DFT results

[PBEsol] V₃AuN [Pm3̄m]: net spin moment = 0.00 μB/atom
[vdW-DF3-opt2] SrSnSeS [I4̄m2]: net spin moment = 0.00 μB/atom